orthorhombic Cu3I2Cl (space group Imm2, orthorhombic)
functional: r2SCAN+rVV10
minimum Cu–Cl interatomic distance: 2.32 angstrom
minimum Cu–I interatomic distance: 2.58 angstrom

Sc2S3 (space group C2/c)
functional: r2SCAN
minimum Sc–S interatomic distance: 2.53 angstrom

C2H8Ag2ClN5O3S2 (space group P-1)
functional: r2SCAN+rVV10
minimum N–H interatomic distance: 1.01 angstrom
minimum O–N interatomic distance: 1.25 angstrom
minimum C–N interatomic distance: 1.32 angstrom
minimum C–S interatomic distance: 1.73 angstrom
minimum Ag–S interatomic distance: 2.42 angstrom
minimum H–Cl interatomic distance: 2.47 angstrom

tetragonal Zr4PdSi (space group P4/mcc, tetragonal)
functional: r2SCAN
minimum Pd–Pd interatomic distance: 2.68 angstrom
minimum Si–Si interatomic distance: 2.68 angstrom
minimum Zr–Si interatomic distance: 2.82 angstrom

monoclinic NiB2S4O16 (space group C2/c, monoclinic)
functional: r2SCAN+U
minimum S–O interatomic distance: 1.42 angstrom
minimum B–O interatomic distance: 1.45 angstrom
minimum Ni–O interatomic distance: 2.02 angstrom

orthorhombic Ca2MgRh2 (space group Immm, orthorhombic)
functional: r2SCAN
minimum Mg–Rh interatomic distance: 2.64 angstrom
minimum Ca–Rh interatomic distance: 3.04 angstrom

monoclinic RbLuAs2S7 (space group C2, monoclinic)
functional: r2SCAN+rVV10
minimum As–S interatomic distance: 2.14 angstrom
minimum Lu–S interatomic distance: 2.66 angstrom
minimum Rb–S interatomic distance: 3.50 angstrom

CsMn(NO2)3 (space group R3)
functional: r2SCAN+U
minimum N–O interatomic distance: 1.24 angstrom
minimum Mn–O interatomic distance: 2.30 angstrom
minimum Cs–O interatomic distance: 3.10 angstrom

monoclinic C7H17NaO10 (space group P2_1, monoclinic)
functional: r2SCAN+rVV10
minimum H–O interatomic distance: 0.97 angstrom
minimum H–C interatomic distance: 1.09 angstrom
minimum C–O interatomic distance: 1.24 angstrom
minimum Na–O interatomic distance: 2.28 angstrom

tetragonal Ru3Pt5 (space group P4/mmm, tetragonal)
functional: r2SCAN
minimum Ru–Pt interatomic distance: 2.70 angstrom
minimum Pt–Pt interatomic distance: 2.73 angstrom

Fr3AuPo (space group P63/m)
functional: r2SCAN+rVV10
minimum Au–Au interatomic distance: 2.72 angstrom
minimum Fr–Au interatomic distance: 3.48 angstrom
minimum Fr–Po interatomic distance: 3.95 angstrom

rhombohedral AgAu4Zn2Al (space group R-3m, rhombohedral)
functional: r2SCAN
minimum Au–Al interatomic distance: 2.58 angstrom
minimum Au–Zn interatomic distance: 2.66 angstrom
minimum Ag–Au interatomic distance: 2.83 angstrom

tetragonal MnFeSe2 (space group P-4m2, tetragonal)
functional: r2SCAN+rVV10
minimum Fe–Se interatomic distance: 2.47 angstrom
minimum Mn–Se interatomic distance: 2.47 angstrom

orthorhombic Sc2NiP (space group Amm2, orthorhombic)
functional: r2SCAN
minimum Ni–P interatomic distance: 2.36 angstrom
minimum Sc–Ni interatomic distance: 2.70 angstrom
minimum Sc–P interatomic distance: 2.71 angstrom

TlNiMo2O8 (space group P-3m1)
functional: r2SCAN+U
minimum Mo–O interatomic distance: 1.72 angstrom
minimum Ni–O interatomic distance: 2.03 angstrom
minimum Tl–O interatomic distance: 2.55 angstrom

tetragonal Fe3Ir4 (space group I4/mmm, tetragonal)
functional: r2SCAN
minimum Fe–Fe interatomic distance: 2.48 angstrom
minimum Fe–Ir interatomic distance: 2.57 angstrom